Simulation summary

Q: What does HSE give for Zr incorporated on the Ti sublattice in MnTi2F9 in P-3m1, #164 (16.7% Zr substitution)?
A: The calculated HOMO-LUMO gap is 1.865 eV, the cell spin magnetic moment is 18 μB and the largest local spin magnetic moment μ_spin is 4.392 μB.

Task: estimate the GGA-PBEsol result for a Re substitutional in face-centered cubic Pd (6.25% Re substitution).
Answer: density of states within about 0.4 eV of the Fermi energy 1.267 states/eV per atom

Q: What does mBEEF give for Ge incorporated on the C sublattice (site 1 of 8) in NbSi3C4 in Pm, #6 (1 in every 16 substituted)?
A: The density of states within about 0.4 eV of the Fermi energy is 0.190 states/eV per atom.

Task: estimate the r²SCAN result for Li incorporated on the Au sublattice in AuZr3 in P4/mmm, #123 (1 in every 8 substituted).
Answer: lattice constant a 3.229 Å, lattice constant c 8.254 Å, ⟨d⟩ from the doped site to its 12 NNs 3.039 Å and volumetric strain based on volume per atom -0.201 %

Task: estimate the HSE result for a neutral Sr vacancy (next to 4 S and 2 Se) in Sr5SSe4 in I4/mmm, #139 (30-atom simulation cell) (remark: doubtful: the moment doesn't fit the electron count, so bands are partly filled on this k-mesh).
Answer: calculated widest band gap in the vicinity of the Fermi level 2.182 eV, calculated HOMO-LUMO gap 0.000 eV, cell spin magnetic moment 1.168 μB and largest local spin magnetic moment μ_spin 0.513 μB

Q: What does PBEsol+DMFT give for NbZrSb in Pnma, #62?
A: The max. long-lived d moment (PM state) is 0.063 μB, the largest unscreened (instantaneous) d-shell local moment is 1.722 μB and the quasi-particle mass in units of the bare band mass is 1.054.

Task: estimate the PET-OMat-S (machine-learned potential) result for Co3NbTi2 in Imma, #74.
Answer: polycrystalline shear modulus in the Voigt-Reuss-Hill approximation 60.23 GPa, E_VRH 162.3 GPa, VRH Poisson's ratio 0.347, speed of sound (longitudinal, polycrystalline) 5.840 km/s, polycrystalline transverse sound velocity 2.825 km/s and elastic Debye temperature θD 397.9 K

Q: What does GGA-PBEsol give for CdPb5S6 in C2/m?
A: The K0 is 61 GPa.

Task: estimate the OFR2 result for Zr incorporated on the Y sublattice (site 1 of 2) in Y6PAs5 in C2/m, #12 (1 in every 18 substituted) (remark: doubtful: it includes the strain energy of another functional's geometry).
Answer: substitutional energy 0.9 eV

Task: estimate the MACE-MPA-0 (machine-learned potential) result for neutral Cu in an interstitial position in Zn2SrF6 in C2/m, #12 (pure-element reservoirs, 36-atom supercell) (remark: doubtful).
Answer: formation energy E_f 2.4 eV

Q: What does GGA-PBEsol give for the (11-20) facet of InTi2S in R3m, #160 (t_film = 8.4 Å)?
A: The calculated bandgap energy is 0.0 eV.

Task: estimate the r2SCAN+SOC result for CuRh2Nb in P4/mmm, #123.
Answer: density of states within about 0.4 eV of the Fermi energy 0.301 states/eV per atom

Task: estimate the HISS result for the (110) facet of NiPt2Fe3 in P4/mmm, #123 (t_film = 7.5 Å).
Answer: calculated bandgap energy 0.0 eV

Task: estimate the GGA-PBEsol result for a neutral native Br interstitial in Bi2CsBr7 in P-1, #2 (40-atom simulation cell) (remark: doubtful).
Answer: calculated widest band gap in the vicinity of the Fermi level 1.939 eV

Q: What does HSE give for YHfSb in P4/nmm?
A: The calculated bandgap energy is 0.0 eV.

Task: estimate the r²SCAN result for Mn incorporated on the Ni sublattice in A15 NiV3 (1 in every 8 substituted).
Answer: density of states within about 0.4 eV of the Fermi energy 1.151 states/eV per atom

Task: estimate the GGA-PBEsol result for Y incorporated on the La sublattice in FeLa2LiO6 in R-3, #148 (1 in every 8 substituted) (remark: not the ground state).
Answer: cell spin magnetic moment 12 μB and largest local spin magnetic moment μ_spin 2.226 μB

Task: estimate the PBEsol+SOC result for Rb3CrF6 in Fm-3m.
Answer: largest local spin magnetic moment μ_spin 2.792 μB and highest atom-resolved orbital moment mL in absolute value 0.036 μB

Task: estimate the r²SCAN result for the (001) facet of AuPtNb in Cmcm, #63 (t_film = 6.9 Å).
Answer: E_surf 2.0 J/m2

Task: estimate the MACE-MPA-0+D3(BJ) (machine-learned potential) result for In2AlSe3 in P1, #1.
Answer: K0 24 GPa

Q: What does HISS give for the (10-10) facet of Ga2ZnPd2Y in P-3m1, #164 (t_film = 11.0 Å) (remark: doubtful: it includes the strain energy of another functional's geometry)?
A: The E_surf is 1.6 J/m2.

Task: estimate the GGA-PBEsol result for a neutral Ru-on-Al antisite defect (14-fold site) in Al3Rh2Ru in P4/mmm, #123 (pure-element reservoirs, 24-atom supercell).
Answer: formation energy E_f 3.1 eV

Q: What does MS0 give for HgAg2SiS4 in Pmn2_1, #31 (remark: doubtful: it includes the strain energy of another functional's geometry)?
A: The heat of formation is -0.3 eV/atom.

Task: estimate the r2SCAN+rVV10 result for Ge incorporated on the Cu sublattice in chalcopyrite GaCuTe2 in I-42d, #122 (1 in every 16 substituted) (remark: doubtful: it includes the strain energy of another functional's geometry).
Answer: substitutional energy 2.4 eV

Task: estimate the MACE-MPA-0 (machine-learned potential) result for Ba2Mg3Pt2 in C2/m.
Answer: K0 39 GPa

Task: estimate the PET-OMat-S (machine-learned potential) result for Cu2Ni5 in C2/m, #12.
Answer: elastic Debye temperature θD 446.4 K

Task: estimate the r2SCAN+D4 result for the (0001) surface of Bi2S3 in R-3c (12.4 Å film).
Answer: E_surf 0.4 J/m2

Q: What does HSE give for a neutral K vacancy in KAg2SbSe4 in I-42m (32-atom cell) (remark: doubtful: a missing or small moment may come from starting with too little spin, or none)?
A: The calculated HOMO-LUMO gap is 0.000 eV.

Q: What does r²SCAN give for Ir incorporated on the Co sublattice (next to 8 Fe and 4 Pt) in Ni3Pt4Co3Fe6 in Cmmm, #65 (1 in every 6 substituted)?
A: The density of states within about 0.4 eV of the Fermi energy is 0.586 states/eV per atom, the spin polarization ratio near the Fermi energy is -53.84 %, the cell spin magnetic moment is 54.97 μB and the largest local spin magnetic moment μ_spin is 3.242 μB.

Q: What does r²SCAN give for Ti4C2SbP in P-6m2, #187?
A: The density of states within about 0.2 eV of the Fermi energy is 0.480 states/eV per atom.

Task: estimate the optB86b-vdW result for Ta2Hf6Si2GeC in C2, #5 (remark: doubtful: it includes the strain energy of another functional's geometry).
Answer: mixing energy relative to Hf3TaSiGe and Hf3TaSiC in the Aem2 structure 52.38 meV/atom

Q: What does r2SCAN+SOC give for a neutral Ga-on-La antisite defect in GaPd2LaMg in I-4m2, #119 (pure-element reservoirs, 25-atom supercell)?
A: The formation energy E_f is 2.1 eV.